We ran WC on Pt7Cu (#225) and found that its density of states within about 0.4 eV of the Fermi energy is 1.191 states/eV per atom.
When a ThAu2Si2(100) slab (#139) (t_film = 8.6 Å) is calculated with r²SCAN+SOC, the work function Φ is 4.42 eV.
When the neutral S vacancy (site 1 of 2) in Y8Ge3PS4 (#166) (32-atom supercell) is calculated with GGA-PBEsol, the density of states within about 0.4 eV of the Fermi energy is 0.335 states/eV per atom.
We ran GGA-PBEsol on the neutral Ir vacancy (site 2 of 3) in MoIr2Co (#38) (32-atom supercell) and found that its density of states within about 0.4 eV of the Fermi energy is 0.773 states/eV per atom.
We ran r²SCAN on the neutral Y vacancy (site 1 of 2) in SrY2Te4 (#10) (28-atom supercell) and found that its mean radial shift ⟨Δr⟩ of the defect's first neighbours (negative if inward) is -0.268 Å and its maximum host-atom displacement is 0.666 Å.
We ran rev-vdW-DF2 on TlAgAlF5 (Imm2) and found that its volumetric mass density is 4.922 g/cm^3, its mean nearest-neighbour distance is 1.967 Å, its Tl–neighbour distance averaged over the 4 closest atoms is 2.661 Å and its Ag–neighbour distance averaged over the 4 closest atoms is 2.447 Å.
When the (001) surface of Hf4AuS8 (F-43m) (5.2 Å film) is calculated with HSE, the density of states within about 0.2 eV of the Fermi energy is 0.382 states/eV per atom.
In the lab, undoped In2Te3 (F-43m) shows a band gap of 1.0 eV (298 K). When Sb substituting for Te (3-fold site) in In2Te3 (#8) (substitution level 1/21) is calculated with GGA-PBEsol, the calculated widest gap in the density of states around E_F is 0.261 eV and the calculated HOMO-LUMO gap is 0.000 eV.
We ran r²SCAN on PtCo2NiIrAl5 (Cm) (remark: doubtful) and found that its formation energy is -0.77 eV/atom.
We ran GGA-PBEsol on Co substituting for Pt in Y2PtSi3 (#191) (substitution level 1/4) and found that its density of states within about 0.4 eV of the Fermi energy is 0.373 states/eV per atom.
We ran SevenNet-l3i5 (machine-learned potential) on Hf2TaIr (P4/mmm) (remark: doubtful: it relaxed to a cell whose proportions differ from the given one's by over 8%; without LO-TO splitting) and found that its highest optical phonon frequency at Γ is 158 cm⁻¹.
We ran MGGAC on the neutral vanadium vacancy in VMoMn4 (#216) (24-atom supercell) and found that its density of states within about 0.4 eV of the Fermi energy is 1.255 states/eV per atom.